| formula | system | method | remark | energy change on reactant adsorption (adsorbed minus separated) [eV] | final-state energy with the by-product desorbed, referenced to the isolated reactants [eV] | ΔE_rxn from separated reactants to products still adsorbed on the surface [eV] | ΔE_des (gaseous product) [eV] |
|---|---|---|---|---|---|---|---|
| low-cristobalite SiO2(101) carrying 4.9 single (Q³) SiOH groups per 100 Å² | reaction O-AlMeCl* + H2 → O-AlHCl* + CH4 (co-reactant's ligand exchange; following O-H* + AlMe2Cl → O-AlMeCl* + CH4; the grafted Al is bonded to one O and one OH of the surface), periodic cell with a 1.63 nm² cross section | RPBE//r2SCAN+rVV10 | not checked against measurements | 0.04 | -0.29 | -0.22 | -0.07 |